First-principles data

Formula & Symmetry & Case & Theory & Result \\
\hline
cadmium zinc sulfide Cd$_2$ZnS$_3$ & #36 & - & r2SCAN & lattice thermal conductivity in its best direction at 300 K by the Boltzmann equation in r2SCAN 9.04 W/(m K) \\
Sr2TeBr2 & R-3m & - & r²SCAN+rVV10 & lattice thermal conductivity in its best direction at 300 K by the Boltzmann equation in r2SCAN 3.10 W/(m K) \\
ZnAuGaS3 & P1 & - & r²SCAN+rVV10 & lattice thermal conductivity in its best direction at 300 K by the Boltzmann equation in r2SCAN 1.52 W/(m K) \\
barium indium gallium oxide Ba$_2$InGaO$_5$ & #74 & - & r2SCAN & lattice thermal conductivity in its best direction at 300 K by the Boltzmann equation in r2SCAN 2.43 W/(m K) \\
zinc-blende MgS & - & - & r2SCAN & lattice thermal conductivity in its best direction at 300 K by the Boltzmann equation in r2SCAN 43.24 W/(m K) \\
lithium niobium sulfide Li$_3$NbS$_4$ & #215 & - & r2SCAN & lattice thermal conductivity in its best direction at 300 K by the Boltzmann equation in r2SCAN 2.34 W/(m K) \\
ordered Mg$_{0.75}$Cd$_{0.25}$S & #31 & temperature: 300 & r2SCAN & lattice thermal conductivity in its best direction at 300 K by the Boltzmann equation in r2SCAN 9.47 W/(m K); mean lattice thermal conductivity with one isotope of each element at 300 K by the Boltzmann equation in r2SCAN 9.15 W/(m K); share of the heat-carrying phonons' scattering that is by four-phonon collisions at 300 K by the Boltzmann equation in r2SCAN 9.6 %; free path beyond which half of the heat is carried at 300 K by the Boltzmann equation in r2SCAN 127.3 nm; lattice thermal conductivity along a at 300 K by the Boltzmann equation in r2SCAN 9.28 W/(m K); lattice thermal conductivity along b at 300 K by the Boltzmann equation in r2SCAN 7.93 W/(m K) \\
sodium lead oxide Na$_2$PbO$_3$ & #15 & temperature: 300 & r2SCAN & lattice thermal conductivity in its best direction at 300 K by the Boltzmann equation in r2SCAN 4.16 W/(m K); mean lattice thermal conductivity with one isotope of each element at 300 K by the Boltzmann equation in r2SCAN 3.40 W/(m K); share of the heat-carrying phonons' scattering that is by four-phonon collisions at 300 K by the Boltzmann equation in r2SCAN 16.7 %; free path beyond which half of the heat is carried at 300 K by the Boltzmann equation in r2SCAN 33.7 nm; lattice thermal conductivity along a at 300 K by the Boltzmann equation in r2SCAN 2.79 W/(m K); lattice thermal conductivity along b at 300 K by the Boltzmann equation in r2SCAN 3.23 W/(m K) \\